{"formula": "Y2Cu3Zn", "sg": "Cm", "xc": "MACE-MPA-0 (machine-learned potential)", "bulk modulus [GPa]": 73}
{"formula": "SnNi3", "sg": "I4/mmm, no. 139", "case": "under biaxial strain of -2% in the (110) plane", "xc": "PET-MAD-S 1.6 (machine-learned potential)", "remark": "without LO-TO splitting", "highest Γ-point phonon frequency [cm^-1]": 271}
{"formula": "AlZnPSe", "sg": "R3m, no. 160", "xc": "DFT-HSE06", "volume per atom [Å³/atom]": 21.7}
{"formula": "Ba4SbAs3O14", "sg": "C2/m, no. 12", "xc": "DFT-PBEsol", "remark": "doubtful: the cell and its end members may not have kept one structure", "energy relative to the composition-weighted average of Ba2Sb2O7 and Ba2As2O7 in their Imma forms [meV/atom]": -13.19}
{"formula": "PdHf", "sg": "P4/nmm, no. 129", "xc": "DFT-r2SCAN", "volume per atom [Å³/atom]": 18.2}
{"formula": "zinc-blende BeS", "sg": "F-43m", "xc": "DFT-PBEsol", "mean κ_lat (T = 300 K) [W m⁻¹ K⁻¹]": 184.9, "κl,avg (300 K, no isotope scattering) [W m⁻¹ K⁻¹]": 204.7}
{"formula": "GaAlRu2", "sg": "P4/mmm, no. 123", "xc": "RPA@r²SCAN", "enthalpy of formation [eV/atom]": -0.48}
{"formula": "antiperovskite InNi3N", "xc": "DFT-r2SCAN", "remark": "without LO-TO splitting", "highest Γ-point phonon frequency [cm^-1]": 530}